DFT results

formula  system  functional  remark  result
adsorbed CH3CH(CH3)NH2 on Si-terminated CoSi2(111)  -  optB88-vdW//rev-vdW-DF2  the same calculation in rev-vdW-DF2 missed its lab check  adsorption energy (negative if bound) -1.26 eV; formation energy (against CH4(g), NH3(g) and H2(g)) 0.82 eV
Ru(acac)3 adsorbed on β-Si3N4(0001) with 6.0 F and 6.0 NH per nm²  undissociated, 0.67 molecules/nm²  rev-vdW-DF2//r2SCAN+rVV10  not checked against measurements  adsorption energy (negative if bound) -0.53 eV
1,2,4-triazole adsorbed on Si(100)-(2×1), with one Cl on each dimer atom  coverage 0.85 per nm², intact  RPBE-D3//r2SCAN+rVV10  not checked against measurements  adsorption energy (negative if bound) -0.24 eV
SiH2Cl2 adsorbed on the clean anatase TiO2(101) surface  undissociated, 0.86 molecules/nm²  ωB97M-V//r2SCAN+rVV10  not checked against measurements; at best metastable, as a reacted form is lower in r2SCAN+rVV10  adsorption energy (negative if bound) -0.79 eV
O2 on O-precovered Ru(0001) (quarter monolayer, hcp hollows, 2×2 periodicity)  undissociated, 0.99 molecules/nm²  r2SCAN+rVV10  not checked against measurements; at best metastable, as a reacted form is lower in r2SCAN+rVV10  adsorption energy (negative if bound) -2.06 eV
SiH2Cl2 adsorbed on Ni-terminated δ-Ni2Si(100) (axes b < a < c) precovered with 2.9 PF3 per nm²  A = 1.05 nm²  rev-vdW-DF2  this method missed its lab check on clean surfaces; the layer rearranges into a higher form than its reference, and a lower one may exist; it may split as it lands  adsorption energy (negative if bound) -1.49 eV; change in adsorption energy from the clean surface (positive if weaker) 0.36 eV
H2S adsorbed at the a-SiO2 surface with an F density of 4.1 per nm²  undissociated, 0.69 molecules/nm²  RPA@PBEsol//r2SCAN+rVV10  not checked against measurements; one small patch, and a learned potential made the glass; the surface is metastable, as it has a lower form  adsorption energy (negative if bound) -0.19 eV
CH4 adsorbed on fluorinated monoclinic HfO2(-111), with 18.3 F per nm²  coverage 0.76 per nm², intact  r2SCAN+rVV10  not checked against measurements; the surface is metastable, as it has a lower form  adsorption energy (negative if bound) -0.19 eV
WOCl4/H/Si0.5Ge0.5(100)-(2×1) with 1 ML H, i.e. one H per surface dimer atom  undissociated, 0.82 molecules/nm²  HSE06-D3//r2SCAN+rVV10  not checked against measurements; the gap nearly closes, so it's sensitive to the cell and method; one random arrangement of the alloy  adsorption energy (negative if bound) -0.97 eV
Ti(NMe2)4 adsorbed on hydroxylated bixbyite Y2O3(111), with 3.1 bridging OH per nm²  undissociated, 0.52 molecules/nm²  r2SCAN+rVV10  not checked against measurements  adsorption energy (negative if bound) -1.88 eV
adsorbed SiCl3CH3 on Si-terminated NiSi2(111)  -  optB88-vdW//rev-vdW-DF2  the same calculation in rev-vdW-DF2 missed its lab check  adsorption energy (negative if bound) -0.52 eV; formation energy (against CH4(g), SiH4(g), HCl(g) and H2(g)) -2.98 eV
adsorbed CH4 on an isolated S-deficient MoS2 monolayer, one out of every 16 upper-face S atoms being absent  undissociated, 0.72 molecules/nm²  RPBE-D3//r2SCAN+rVV10  not checked against measurements  adsorption energy (negative if bound) -0.20 eV
H2O on alpha-Al2O3(0001) bearing 5.1 singly coordinated OH and 5.1 bridging OH per nm²  undissociated, 0.73 molecules/nm²  ωB97M-V//r2SCAN+rVV10  not checked against measurements  adsorption energy (negative if bound) -0.93 eV
CH3CHCH2 adsorbate on the Co/Si-terminated CoSi(100) slab with a pre-existing Si adlayer of 15.4 atoms nm⁻²  A = 1.17 nm²  rev-vdW-DF2  this method missed its lab check on clean surfaces; the surface itself rearranges  adsorption energy (negative if bound) -1.74 eV; change in adsorption energy from the clean surface (positive if weaker) -0.42 eV
iPrOH adsorbed on bare Ge(100), with buckled dimers (p(2×2))  undissociated, 0.78 molecules/nm²  r2SCAN+rVV10  this method missed its lab check  adsorption energy (negative if bound) -1.06 eV
cyclo[CH(SiCl3)CHCHCHCH] adsorbed on Ni/Si-terminated NiSi(010) (axes b < a < c)  -  r2SCAN+rVV10//rev-vdW-DF2  the same calculation in rev-vdW-DF2 missed its lab check  adsorption energy (negative if bound) -2.69 eV; formation energy (against HCl(g), SiH4(g), CH4(g) and H2(g)) 1.39 eV